Calculated properties

When *CH3CH(CH3)CHC(CH3)CH3 → *CH3C(CH3)CHC(CH3)CH3 + *H over Ru(10-11) is calculated with rev-vdW-DF2, the C-H distance in the transition state (breaking bond) is 1.40 Å, the magnitude of the transition state's imaginary frequency (rigid slab) is 479 cm-1, the net Bader charge on the adsorbate in the transition state is -0.28 e and the zero-point correction to the forward barrier is -0.11 eV.

We ran DFT (PBEsol) on the band of the skeletal bend at C bonded to Mo and O (mixed with the skeletal bend at Mo bonded to five C and O; antisymmetric Mo-C stretch of C bonded to Mo and O; the 4th highest in wavenumber of 4 such; 5 modes per cell) at the reacting site after the step Mo(CO)6 → Mo(CO)5* + CO on α-cristobalite SiO2(101) with 4.9 single silanols per nm² (1.6 nm² cell) (remark: not checked against measurements; the product may have lower forms; less sure, as it couples to atoms that were held) and found that its infrared intensity (per cell, field normal to the surface) is 5.5 km/mol.

When hydrogen interstitial in low-density a-InGaZnO4 with a density of 5.53 g cm⁻³ (168-atom sample no. 4, Fermi level at the conduction band minimum, against ½H2) is calculated with HSE06 (relaxed in HSE06) (remark: a learned potential made the glass; not checked against measurements; corrected for the glass's own relaxation), the formation energy at the most stable site (charge +1) is -0.94 eV.

We ran r2SCAN + Boltzmann transport on bcc Mo(100) roughened by 0.25 monolayer of its own atoms on random lattice sites (mean of 2 samples, 159 Å² surface cell) (remark: this method missed its lab check; the bare face reconstructs in this cell) and found that its diffuseness 1 - p of electron scattering (share of drift momentum lost, 0 if specular) is 0.802 and its added resistivity times thickness per surface of a thick film is 10.26 μΩ cm nm.

We ran HSE06 hybrid DFT on a F dopant on an O site in o-hafnia [Pca21] (charge 0, spin 1/2, on the O site with 3 Hf at a mean 2.10 Å, about C1 symmetry, nucleus: Hf with 7 O at 2.06 to 2.22 Å, 3.38 Å from the atom with the most spin) (remark: hardly checked against measurements for such a metal; this charge is never the stable one; the electron may be partly the host's own; the orbital term is left out, and may be large; the isotropic part lacks core polarization) and found that its principal ¹⁷⁷Hf hyperfine value (smallest in size) is 28.8 MHz, its principal ¹⁷⁷Hf hyperfine value (middle in size) is 31.1 MHz and its principal ¹⁷⁷Hf hyperfine value (largest in size) is 32.3 MHz.

When the reaction H* + H* → H2(g) (recombinative desorption) at the two atoms of one dimer (Si-H and Si-H) on H/Si(001)-(2×1) with ε∥ = +3.0% (2.51 nm² cell) is calculated with r2SCAN+rVV10, the H-H distance at the transition state (a bond that the reaction forms) is 0.94 Å, the Si-H distance at the transition state (a bond that the reaction breaks, shorter of two) is 1.70 Å, the Si-H distance at the transition state (a bond that the reaction breaks, longer of two) is 2.14 Å and the lower bound on the transition state's imaginary frequency is 764 cm-1.

When Ru_6 cluster on uncovered β-Si3N4(0001) (lowest form found, unreacted with the surface) is calculated with HSE06+D3(BJ)//r2SCAN+rVV10 (remark: the same calculation in r2SCAN+rVV10 missed its lab check; the program warned about an electronic state; the surface is metastable, as it has a lower form), the binding energy per atom against isolated adatoms (positive if bound) is -0.05 eV, the binding energy per atom against free atoms (positive if bound) is 5.05 eV and the energy to split into adsorbed clusters of 4 and 2 atoms is 0.32 eV.